DFT results

Task: estimate the r²SCAN ΔSCF on r²SCAN+rVV10 geometries result for a surface Ti atom (bonded to 5 N, and to N of the adsorbate; 0.1 Å below the adsorbate-free surface's top heavy atom) beside reacted N2O (split into N2 (on Ti) and O (on Ti)) on clean (100)-oriented TiN surface (coverage 0.86 per nm²) (remark: its lab check passed, but had no case like this; other products may be lower).
Answer: titanium 2p3/2 core-electron binding energy shift (ΔCEBE) from the same level in the substrate 0.00 eV, Ti 2p3/2 initial-state shift vs. the substrate line 0.03 eV and final-state contribution to the Ti 2p3/2 core-level shift relative to the substrate peak -0.03 eV

Q: What does PBEsol ΔSCF on r²SCAN+rVV10 geometries give for a Ti atom (in I3Ti; bonded to 3 I, and to 2 Ru and 2 Al of the surface) of reacted TiI4 (split into I3Ti (on Al and Ru) and I (on Al and Ru)) on clean (110)-oriented RuAl surface (coverage 1.00 per nm²) (remark: not checked against measurements; other products may be lower; less sure for a transition metal in a compound)?
A: The core-level Ti 2p3/2 binding-energy shift (relative to Ti bonded to 4 I in gaseous titanium tetraiodide, after adding the adsorbate-free surface's work function) is -3.53 eV.